Computed values

Ti₃ZnAl₂ (P4/mmm) / HSE / K_0: 118 GPa